Calculated properties

single W adatom on Pd-substituted Cu(111) (Pd in 1/4 of the top layer) by transition-state theory on r²SCAN+rVV10 (remark: not checked against measurements; the added element's arrangement is assumed; only a scale, as the barrier is under 3 kT) → surface-diffusion hop rate per path, lowest-barrier direction, 400 °C 1e+11 s⁻¹
single O atom adsorbed on monolayer 1T-PtS₂ by transition-state theory on rev-vdW-DF2 (remark: the same calculation in r2SCAN+rVV10 missed its lab check on barriers; the prefactor is assumed, and may be tenfold off) → surface-diffusion hop rate per path, lowest-barrier direction, 25 °C 2.6e-26 s⁻¹, surface-diffusion hop rate per path, lowest-barrier direction, 100 °C 1.7e-18 s⁻¹, surface-diffusion hop rate per path, lowest-barrier direction, 250 °C 1.5e-09 s⁻¹, surface-diffusion hop rate per path, lowest-barrier direction, 400 °C 0.00014 s⁻¹
a single Ti adatom on Pd(111) by transition-state theory on r²SCAN+rVV10 with PBEsol's prefactor (remark: this method missed its lab check on barriers; the slab's magnetism may be an artefact) → surface-diffusion hop rate per path, lowest-barrier direction, 25 °C 7.9e+09 s⁻¹, surface-diffusion hop rate per path, lowest-barrier direction, 100 °C 2.7e+10 s⁻¹, surface-diffusion hop rate per path, lowest-barrier direction, 250 °C 1.1e+11 s⁻¹
individual Bi atom on the (111) surface of Pt by transition-state theory on PBEsol with r²SCAN+rVV10's prefactor (remark: the same calculation in r2SCAN+rVV10 missed its lab check on barriers) → surface-diffusion hop rate per path, lowest-barrier direction, 25 °C 3.8e+08 s⁻¹, surface-diffusion hop rate per path, lowest-barrier direction, 100 °C 2.1e+09 s⁻¹, surface-diffusion hop rate per path, lowest-barrier direction, 250 °C 1.4e+10 s⁻¹, surface-diffusion hop rate per path, lowest-barrier direction, 400 °C 4.1e+10 s⁻¹
a single Ag adatom on Ni(100) by transition-state theory on r²SCAN+rVV10 with RPBE's prefactor (remark: this method missed its lab check on barriers) → surface-diffusion hop rate per path, lowest-barrier direction, 25 °C 200000 s⁻¹, surface-diffusion hop rate per path, lowest-barrier direction, 100 °C 5.1e+06 s⁻¹, surface-diffusion hop rate per path, lowest-barrier direction, 250 °C 2e+08 s⁻¹, surface-diffusion hop rate per path, lowest-barrier direction, 400 °C 1.6e+09 s⁻¹
Rh monomer on monolayer MoSe₂ by transition-state theory on rev-vdW-DF2 with r²SCAN+rVV10's prefactor (remark: the same calculation in r2SCAN+rVV10 missed its lab check on barriers) → surface-diffusion hop rate per path, lowest-barrier direction, 25 °C 0.13 s⁻¹, surface-diffusion hop rate per path, lowest-barrier direction, 100 °C 76 s⁻¹, surface-diffusion hop rate per path, lowest-barrier direction, 250 °C 110000 s⁻¹, surface-diffusion hop rate per path, lowest-barrier direction, 400 °C 6.6e+06 s⁻¹
individual Ge atom on the (0001) surface of Zr by transition-state theory on PBEsol (remark: the same calculation in r2SCAN+rVV10 missed its lab check on barriers) → surface-diffusion hop rate per path, lowest-barrier direction, 25 °C 2.1e+10 s⁻¹, surface-diffusion hop rate per path, lowest-barrier direction, 100 °C 5.9e+10 s⁻¹
individual F atom on the (111) surface of Au by transition-state theory on r²SCAN+rVV10 (remark: this method missed its lab check on barriers; only a scale, as the barrier is under 3 kT) → surface-diffusion hop rate per path, lowest-barrier direction, 250 °C 3.4e+11 s⁻¹, surface-diffusion hop rate per path, lowest-barrier direction, 400 °C 5.7e+11 s⁻¹
a single Cr adatom on Si(111), with one F on each top Si atom by transition-state theory on rev-vdW-DF2 with r²SCAN+rVV10's prefactor (remark: the same calculation in r2SCAN+rVV10 missed its lab check on barriers; an idealized termination; only a scale, as the barrier is under 3 kT) → surface-diffusion hop rate per path, lowest-barrier direction, 400 °C 3e+11 s⁻¹
individual Co atom on the (100) surface of Nb by transition-state theory on RPBE with r²SCAN+rVV10's prefactor (remark: the same calculation in r2SCAN+rVV10 missed its lab check on barriers) → surface-diffusion hop rate per path, lowest-barrier direction, 25 °C 3.7e-06 s⁻¹, surface-diffusion hop rate per path, lowest-barrier direction, 100 °C 0.015 s⁻¹, surface-diffusion hop rate per path, lowest-barrier direction, 250 °C 190 s⁻¹, surface-diffusion hop rate per path, lowest-barrier direction, 400 °C 36000 s⁻¹
a single Ni adatom on Al(111) under 1.5% of biaxial tension by transition-state theory on RPBE with r²SCAN+rVV10's prefactor (remark: not checked against measurements) → surface-diffusion hop rate per path, lowest-barrier direction, 25 °C 1.2e+11 s⁻¹
individual Ti atom on the (100) surface of W by transition-state theory on RPBE with r²SCAN+rVV10's prefactor (remark: the same calculation in r2SCAN+rVV10 missed its lab check on barriers) → surface-diffusion hop rate per path, lowest-barrier direction, 25 °C 1.3e-06 s⁻¹, surface-diffusion hop rate per path, lowest-barrier direction, 100 °C 0.0073 s⁻¹, surface-diffusion hop rate per path, lowest-barrier direction, 250 °C 140 s⁻¹, surface-diffusion hop rate per path, lowest-barrier direction, 400 °C 32000 s⁻¹